First-principles data

| Crystal | Symmetry | Theory | Average volume per atom [Å³ per atom] |
|---|---|---|---|
| SrBi2O4 | C2/m | r2SCAN+rVV10 | 18 |